Computed values

When an In atom (with a share of the trapped electrons; neighbours O at 2.21, 2.26, 2.39, 2.40 and 2.40 Å; nearest metal Ga at 3.07 Å; 1.78 Å from the defect) at an O vacancy (charge 0; the missing O was bonded to 3 In and 1 Zn; nearest metals Zn at 1.7 Å, In at 1.8 Å, In at 2.6 Å, In at 3.1 Å and In at 3.3 Å) in amorphous InGaZnO4 (cooled at 3 K/ps) is calculated with LAK ΔSCF on r2SCAN geometries (remark: not checked against measurements; a learned potential made the glass), the ΔBE(In 3d) relative to the In mean in the defect-free film is -0.61 eV.
When an In atom (with a share of the trapped electrons; neighbours O at 2.15, 2.19, 2.20, 2.20 and 2.50 Å; nearest metal In at 2.78 Å; 3.6 Å from the defect) at interstitial H (charge -1; as a hydroxyl; nearest metals Ga at 2.5 Å, In at 2.7 Å, Ga at 2.8 Å, In at 3.1 Å and Ga at 3.3 Å) in amorphous ternary oxide containing indium and gallium in a mole ratio of 1 to 1 is calculated with LAK ΔSCF on r2SCAN geometries (remark: not checked against measurements; a learned potential made the glass; it may ionize in a larger cell; metals trap two of the electrons, and in HSE06 such forms are almost never as stable as charge +1; includes a lasting rearrangement of the glass; without the cell's charged background, about 0.2 eV higher per unit of positive charge), the ΔBE(In 3d) relative to the In mean in the defect-free film is -0.62 eV.
When an In atom (bonded to 5 O at 2.00 to 2.34 Å; 3.4 Å from the defect's centre; 0.6 Å into the amorphous SiO2 from the interface) at an O vacancy (charge +2; 1.3 Å into the amorphous InGaZnO4 from the interface) in a stack of a-SiO2/a-InGaZnO4 stack is calculated with r2SCAN ΔSCF on HSE06 geometries (remark: atoms' shifts narrowly missed their lab check; one small model of the interface; includes a wider rearrangement of the stack; atoms move off their sites; includes this model's interface dipole; not converged with the cell's size), the In 3d XPS peak shift toward higher binding energy from the average position inside the amorphous InGaZnO4 before the defect is introduced is 1.43 eV.
When an In atom (neighbours O at 2.05, 2.05, 2.08 and 2.08 Å; nearest metal In at 3.38 Å; 2.23 Å from the defect) at an O vacancy (charge +2; the missing O was bonded to 3 In and 1 Ga; nearest metals In at 2.2 Å, Ga at 2.3 Å, In at 2.3 Å, In at 2.8 Å and Ga at 3.1 Å) in amorphous ternary oxide containing indium and gallium in a mole ratio of 3 to 1 is calculated with r2SCAN ΔSCF (remark: not checked against measurements; a learned potential made the glass; without the cell's charged background, about 0.2 eV higher per unit of positive charge), the ΔBE(In 3d) relative to the In mean in the defect-free film is 0.45 eV.
When an In atom (neighbours O at 2.10, 2.14, 2.19, 2.20, 2.22 and 2.30 Å; nearest metal Zn at 2.96 Å) in a-In–Ga–Zn–O with cation ratio In:Ga:Zn = 1:1:2 (non-defective cell, melt-quench realization 1) is calculated with r2SCAN ΔSCF (remark: not checked against measurements; a learned potential made the glass), the ΔBE(In 3d) relative to the In mean in the defect-free film is -0.33 eV.
We ran LAK ΔSCF on r2SCAN geometries on an In atom (neighbours O at 2.03, 2.08, 2.10, 2.19 and 2.40 Å; nearest metal Ga at 2.93 Å) in a-In–Ga–Zn–O with cation ratio In:Ga:Zn = 1:3:2 (non-defective cell, melt-quench realization 1) (remark: not checked against measurements; a learned potential made the glass) and found that its ΔBE(In 3d) relative to the In mean in the defect-free film is -0.11 eV.
We ran r2SCAN ΔSCF on an In atom (with a share of the trapped electrons; neighbours O at 2.15, 2.16, 2.20, 2.22 and 2.35 Å; nearest metal Ga at 2.96 Å; 1.93 Å from the defect) at an O vacancy (charge 0; the missing O was bonded to 2 In and 1 Ga; nearest metals Ga at 1.6 Å, In at 1.9 Å, In at 2.6 Å, In at 3.5 Å and In at 3.7 Å) in amorphous In-Ga-Zn oxide (In:Ga:Zn = 3:1:1) (remark: not checked against measurements; a learned potential made the glass; it may ionize in a larger cell) and found that its ΔBE(In 3d) relative to the In mean in the defect-free film is -0.63 eV.
We ran HSE06 ΔSCF on an In atom (bonded to 5 O at 2.04 to 2.19 Å; 3.1 Å from the defect's centre; 3.4 Å into the amorphous InGa3Zn2O8 from the interface) at C on O's site with added H (charge +4; spin moment 1 μB; 1.0 Å into the amorphous InGa3Zn2O8 from the interface) in a stack of a-HfO2/a-InGa3Zn2O8 stack (remark: atoms' shifts narrowly missed their lab check; one small model of the interface; the mean of any spin-split line; includes a wider rearrangement of the stack; atoms move off their sites; a lower structure may be missing) and found that its defect-induced shift in the In 3d binding energy of the same atom is 0.78 eV.
We ran HSE06 ΔSCF on r2SCAN geometries on an In atom (neighbours O at 2.12, 2.14, 2.21, 2.28 and 2.37 Å; H at 1.82 Å; nearest metal Zn at 3.06 Å; 1.82 Å from the defect) at interstitial H (charge -1; as H on metal; nearest metals In at 1.8 Å, In at 2.0 Å, Ga at 2.1 Å, In at 2.6 Å and In at 3.5 Å) in a-In–Ga–Zn–O with cation ratio In:Ga:Zn = 4:2:3 (remark: not checked against measurements; a learned potential made the glass; usually not the lowest form at this charge; without the cell's charged background, about 0.2 eV higher per unit of positive charge) and found that its ΔBE(In 3d) relative to the In mean in the defect-free film is -0.24 eV.
When an In atom (with a share of the trapped electrons; neighbours O at 2.11, 2.17, 2.19, 2.24 and 2.27 Å; nearest metal In at 2.75 Å; 6.0 Å from the defect) at an O vacancy holding one H (charge -1; as H on metal; the missing O was bonded to 4 Ga; nearest metals Ga at 1.7 Å, Ga at 2.0 Å, Ga at 2.2 Å, Ga at 2.2 Å and Ga at 3.3 Å) in amorphous ternary oxide containing indium and gallium in a mole ratio of 1 to 2 is calculated with HSE06 ΔSCF on r2SCAN geometries (remark: not checked against measurements; a learned potential made the glass; it may ionize in a larger cell; metals trap two of the electrons, and in HSE06 such forms are almost never as stable as charge +1; without the cell's charged background, about 0.2 eV higher per unit of positive charge), the ΔBE(In 3d) relative to the In mean in the defect-free film is -1.10 eV.
When an Ag atom occupying an In lattice site (Ag_In) in bixbyite In2O3 in Ia-3 (charge +2, on the In site with 6 O at 2.18 Å, atom: In with 6 O at 2.12 to 2.29 Å, 3.4 Å from the defect) is calculated with HSE06 ΔSCF on r2SCAN geometries (remark: such values missed their lab check, which had only other elements), the In 3d core-level shift relative to the same site in the perfect crystal is 0.74 eV and the In 3d core-level shift with respect to the site-averaged pristine bulk value is 0.76 eV.
When an In atom (neighbours O at 2.03, 2.08, 2.12, 2.33 and 2.36 Å; nearest metal In at 3.28 Å) in a-In–Ga–Zn–O with cation ratio In:Ga:Zn = 3:2:1 (non-defective cell, melt-quench realization 1) is calculated with HSE06 ΔSCF on r2SCAN geometries (remark: not checked against measurements; a learned potential made the glass), the ΔBE(In 3d) relative to the In mean in the defect-free film is 0.30 eV.
When an In atom (neighbours O at 2.09, 2.13, 2.14, 2.16, 2.20 and 2.24 Å; nearest metal In at 3.09 Å) in amorphous In-Ga-Zn oxide (In:Ga:Zn = 1:2:1) (defect-free, quenched sample 1) is calculated with HSE06 ΔSCF on r2SCAN geometries (remark: not checked against measurements; a learned potential made the glass), the ΔBE(In 3d) relative to the In mean in the defect-free film is -0.58 eV.
When an In atom (with a share of the trapped electrons; neighbours O at 2.09, 2.18, 2.32, 2.57 and 2.61 Å; nearest metal Zn at 2.78 Å; 1.91 Å from the defect) at an O vacancy (charge 0; the missing O was bonded to 1 In and 2 Zn; nearest metals Zn at 1.6 Å, Zn at 1.7 Å, In at 1.9 Å, Zn at 3.0 Å and Zn at 3.0 Å) in a-In–Ga–Zn–O with cation ratio In:Ga:Zn = 1:3:6 is calculated with HSE06 ΔSCF on r2SCAN geometries (remark: not checked against measurements; a learned potential made the glass), the ΔBE(In 3d) relative to the In mean in the defect-free film is -0.16 eV.
We ran LAK ΔSCF on r2SCAN geometries on an In atom (neighbours O at 2.11, 2.23, 2.24, 2.25 and 2.62 Å; H at 1.73 Å; nearest metal Ga at 3.12 Å; 1.73 Å from the defect) at interstitial H (charge -1; as H on metal; nearest metals In at 1.7 Å, Ga at 2.6 Å, Zn at 2.7 Å, Ga at 2.8 Å and Zn at 3.1 Å) in a-In–Ga–Zn–O with cation ratio In:Ga:Zn = 2:1:3 (remark: not checked against measurements; a learned potential made the glass; usually not the lowest form at this charge; includes a lasting rearrangement of the glass; without the cell's charged background, about 0.2 eV higher per unit of positive charge) and found that its ΔBE(In 3d) relative to the In mean in the defect-free film is -0.07 eV.
When a metal with a share of the trapped electrons at interstitial H (charge -1; with two electrons trapped on metals) in a-In–Ga–Zn–O with cation ratio In:Ga:Zn = 5:1:6 is calculated with r2SCAN ΔSCF (remark: not checked against measurements; a learned potential made the glass; without the cell's charged background, about 0.2 eV higher per unit of positive charge; most sites may ionize in a larger cell; some sites aren't minima in HSE06; most sites include a lasting rearrangement of the glass; most sites are probably less stable than at charge +1), the mean In 3d core-level binding-energy shift over 17 In sites (relative to the In mean in the defect-free film) is -0.36 eV, the lowest In 3d binding energy shift among 17 In sites with respect to the In average in the defect-free film is -0.64 eV, the In 3d BE shift vs. the defect-free film's In mean (highest of 17 sites occupied by In) is -0.11 eV, the In 3d ⟨ΔEb⟩ over the 9 sites with bonds to 3 O (zero at the mean In binding energy of the film without defects) is -0.38 eV, the In 3d ⟨ΔEb⟩ over the 8 sites with bonds to 4 O (zero at the mean In binding energy of the film without defects) is -0.34 eV and the mean Zn 2p core-level binding-energy shift over 7 Zn sites (relative to the Zn mean in the defect-free film) is -0.07 eV.